DFT results

CuSnO2 in P4mm, No. 99, sheet, 3L by PBE+D3(BJ) (remark: doubtful) => work function 5.2 eV
TiTaAl6 in P4/mmm, No. 123, neutral Al vacancy defect (v_Al) (next to 8 Al and 4 Ti), 32 atoms per supercell by r2SCAN => density of states within about 0.4 eV of the Fermi level 0.391 states/eV per atom
PdNi3 in Pmmm, No. 47, (110) surface plane, film thickness 4.1 Å by LDA => work function 5.4 eV
Ta2NbMoC3 in Pm, No. 6 by PBE => calculated band gap 0.0 eV
Cd2Zn2S3Te in Pm by AM05 (remark: doubtful: it includes the strain energy of another functional's geometry) => formation energy -0.6 eV/atom
La4Si3O12 in R-3m by MACE-MPA-0 (machine-learned potential) => formation energy -3.2 eV/atom
Hf2CSn MAX phase in P63/mmc, No. 194, neutral Sn vacancy defect (v_Sn), 32-atom supercell, elemental reference states by PBE (remark: doubtful: it includes the strain energy of another functional's geometry) => formation energy 1.9 eV
ScGaN2 in R-3m, No. 166, (10-10) surface plane, film thickness 4.5 Å by optB88-vdW (remark: doubtful: it includes the strain energy of another functional's geometry) => surface energy 2.4 J/m2
2H-TaS2 in P63/mmc, sheet, 2 layers by LDA => density of states within about 0.2 eV of the Fermi level 0.736 states/eV per atom
CuAu-type NaBi, (101) surface plane, film thickness 11.3 Å by LDA+SOC (remark: doubtful) => density of states within about 0.2 eV of the Fermi level 0.385 states/eV per atom
CaSrF4 in R-3m, No. 166, (11-20) surface plane, film thickness 7.9 Å by HSE06@PBE => electron affinity 0.8 eV
YSc2N3 in C2/m, (010) surface, 9.9 Å film by RPBE => electron affinity 1.7 eV
TiSiC2 in R3m, N substituting for C (next to 1 Si and 3 Ti), 1 in 14 by r2SCAN (remark: doubtful: the moment doesn't fit the electron count, so bands are partly filled on this k-mesh) => net spin moment of the cell 0.770 μB, largest spin moment on one atom 0.082 μB
HfSSe in P2/m, No. 10, sheet, layer number N = 1 by r2SCAN+D3(BJ) => electron affinity 5.1 eV
In (indium) in I4/mmm, No. 139, substitutional Cd impurity (Cd_In), 1 out of 27 by PBE (remark: doubtful: it includes the strain energy of another functional's geometry) => substitution energy 0.1 eV
BiSb (bismuth antimonide) in R3m, No. 160, (11-20) surface plane, film thickness 13.3 Å by PBEsol => mean distance to the nearest neighbour 2.983 Å, distance between the film's outermost nuclei 11.53 Å, shortest distance between two atoms 2.975 Å
α-HGaO2, (010) surface plane, film thickness 4.5 Å by HSE06@PBE => calculated smallest direct gap 4.639 eV [experimental value: HGaO2 (α, Pnma): optical gap 5.27 eV (direct allowed transition, sol-gel dip-coated film on quartz, UV-VIS absorption)]
Bi3SbTe6 in Cm, No. 8 by PBE+D3(BJ) => lattice constant a 20.29 Å, lattice constant b 4.357 Å, lattice constant c 7.553 Å, density 7.590 g/cm³, mean distance to the nearest neighbour 3.068 Å, β of the conventional cell 97.10 °
Mg3SSe2 in P3m1, No. 156, (11-20) surface plane, film thickness 6.2 Å by LDA => electron affinity 3.4 eV
Sn5Pb3S2Se2Te4 in P1, No. 1 by r2SCAN => energy of mixing from Pb4SSeTe2 and Sn4SSeTe2 in the C2/m structure -3.035 meV/atom
PtNiGeSi in Pmm2, (110) surface, 4.7 Å film by PET-OMat-S (machine-learned potential) => surface energy 0.5 J/m2
ZnSn3O4 in I4mm, No. 107, sheet, 3L by PBE+D3(BJ)+U => electron effective mass 1.07 m_e
HfTi3 in P63/mmc, No. 194, (0001) surface plane, film thickness 9.3 Å by PBEsol => surface energy 2.1 J/m2
CuSn4 in Ccce, No. 68, (010) surface plane, film thickness 6.0 Å by PBE+D3(BJ) => density of states within about 0.2 eV of the Fermi level 0.553 states/eV per atom